Measurements on LiH (Fm-3m) find a zone-centre TO phonon of 583.97 cm⁻¹. rock-salt LiH was studied in optB88-vdW, where its TO phonon wavenumber at the Brillouin zone centre equals 569 cm^-1. ZnMn2O4 (space group I41/amd) was studied in revPBE (remark: the highest polar mode's), where its TO phonon wavenumber at the Brillouin zone centre equals 566 cm^-1. Aurivillius-phase Nb<sub>2</sub>Bi<sub>2</sub>SrO<sub>9</sub> (space group #36) was studied in r2SCANh (remark: the highest polar mode's), where its TO phonon wavenumber at the Brillouin zone centre equals 903 cm^-1. When ZrO2 (Fm-3m) is measured, the zone-centre TO phonon is 354 cm⁻¹ (fluorite). cubic ZrO<sub>2</sub> was studied in DFT-r2SCAN, where its TO phonon wavenumber at the Brillouin zone centre equals 243 cm^-1. Measurements on KCl (Fm-3m) find a zone-centre TO phonon of 142 cm⁻¹ (infrared reflectivity oscillator fit). KCl was studied in PET-OMAD, harmonic, on a structure that the potential relaxed and DFT didn't, where its TO phonon wavenumber at the Brillouin zone centre equals 136 cm^-1. As measured, AlAs (F-43m) has a zone-centre TO phonon of 362 cm⁻¹ (zincblende, 298 K). Within PET-MAD, harmonic, on a structure that the potential relaxed and DFT didn't, AlAs is found to have a TO phonon wavenumber at the Brillouin zone centre of 353 cm^-1. layered LCO (space group R3̄m) was studied in r2SCAN+rVV10 (remark: the highest polar mode's), where its TO phonon wavenumber at the Brillouin zone centre equals 590 cm^-1. Experimentally, InSb (F-43m) has a zone-centre TO phonon of 185 cm⁻¹ (cubic). Within B3LYP, InSb is found to have a TO phonon wavenumber at the Brillouin zone centre of 166 cm^-1. In experiments on KBr (Fm-3m), the zone-centre TO phonon is 118 cm⁻¹ (infrared absorption maximum). Within DFT-PBE, rock-salt KBr (space group #225) is found to have a TO phonon wavenumber at the Brillouin zone centre of 100 cm^-1. 3R-CuLaO<sub>2</sub> was studied in BLYP (remark: the highest polar mode's), where its TO phonon wavenumber at the Brillouin zone centre equals 564 cm^-1. Within DFT (LDA), portlandite CaO<sub>2</sub>H<sub>2</sub> (remark: the highest polar mode's) is found to have a TO phonon wavenumber at the Brillouin zone centre of 3626 cm^-1. Within DFT (LDA), zircon-type TmPO<sub>4</sub> (remark: the highest polar mode's) is found to have a TO phonon wavenumber at the Brillouin zone centre of 1072 cm^-1. Measurements on Sn (Fd-3m) find a zone-centre TO phonon of 5.897 THz (α (diamond)) and a zone-centre LO phonon of 6 THz (α (diamond type)). Within PET-OMat, harmonic, on a structure that the potential relaxed and DFT didn't, gray tin (Sn) is found to have a TO phonon wavenumber at the Brillouin zone centre of 178 cm^-1 and an ω<sub>LO</sub>(q → 0) of 178 cm^-1. Experimentally, NbC (Fm-3m) has a zone-centre TO phonon of 17 THz, or 567 cm⁻¹ (zone-centre optical mode, TO and LO not distinguished). Within PET-OMat, harmonic, on a structure that the potential relaxed and DFT didn't, rock-salt NbC is found to have a TO phonon wavenumber at the Brillouin zone centre of 477 cm^-1. orthorhombic W<sub>3</sub>Al<sub>2</sub>O<sub>12</sub> was studied in PBE+U (remark: the highest polar mode's), where its TO phonon wavenumber at the Brillouin zone centre equals 1016 cm^-1. In the lab, PbTe (Fm-3m) shows a zone-centre TO phonon of 33.4 cm⁻¹ (low wavevector limit, neutron diffraction). rock-salt PbTe was studied in PET-MAD, harmonic, on a structure that the potential relaxed and DFT didn't, where its TO phonon wavenumber at the Brillouin zone centre equals 35.3 cm^-1.